* a single Mo adatom on Cu(100) with Zr in a quarter of its top layer: DFT (PBEsol) (remark: the same calculation in r2SCAN+rVV10 missed its lab check on metal adatoms; the adatom is metastable, as it's lower once it enters or rearranges the surface; functionals disagree on its spin; the added element's arrangement is assumed) Ead, free-atom reference (negative for exothermic adsorption) -4.358 eV
* a single Mo adatom on W(110) with Sb in a quarter of its top layer: RPBE (remark: the same calculation in r2SCAN+rVV10 missed its lab check on metal adatoms; the adatom is metastable, as it's lower once it enters or rearranges the surface; the added element's arrangement is assumed) Ead, free-atom reference (negative for exothermic adsorption) -4.006 eV